DFT results

| Formula | Functional | Theoretical density [g cm⁻³] | ΔE vs. competing phases [meV/atom] | Cohesive energy [eV per atom] | Electronic density of states at the Fermi level N(E$_F$) [per eV per atom] |
|---|---|---|---|---|---|
| C14 MgCo$_2$ | r2SCAN meta-GGA | 5.97 | 24 | 3.70 | 0.78 |